Simulation summary

Within PBE+D3, the (11-20) facet of rhombohedral Cd$_2$Zn$_3$S$_3$Te$_2$ [R3m, No. 160] (8.2 Å film) is found to have an electron affinity (EA) of 3.75 eV.
Within RPBE, the (100) facet of tetragonal MgTe$_3$ [P-42$_1$m, No. 113] (15.5 Å film) (remark: doubtful: the cells may differ in a second way, such as a distortion that only some of them made, so their differences needn't come from the stated change) is found to have an electron affinity (EA) of 4.41 eV.
The (010) surface of HgZn5Te6 [Cm] (6.5 Å film) was studied in DFT (PBEsol), where its electron affinity (EA) equals 3.73 eV.
A freestanding sheet of ordered GaSe$_{0.625}$S$_{0.375}$ was studied in HSE06@PBE (remark: doubtful), where its electron affinity (EA) equals 3.39 eV.
Within DFT (PBE), the (11-20) facet of rhombohedral Mg$_2$Sn$_2$As$_3$ [R3m, No. 160] (8.1 Å film) is found to have an electron affinity (EA) of 3.75 eV.
Within DFT (PBEsol), the (100) surface of rutile TiO2 [P42/mnm] (4.6 Å film) is found to have an electron affinity (EA) of 4.68 eV. Measurements on TiO2 (rutile, P42/mnm) find an electron affinity of 4 eV (single crystal, vacuum-reduced n-type, derived using Au work function 4.9 eV, Au Schottky barrier height).
Within DFT-LDA, the (001) facet of monoclinic Al$_4$GeO$_8$ [C2/m, No. 12] (15.2 Å film) is found to have an electron affinity (EA) of 4.79 eV.
Within DFT (PBE), the (100) surface of GeSiN2O [P21] (19.2 Å film) is found to have an electron affinity (EA) of 3.85 eV.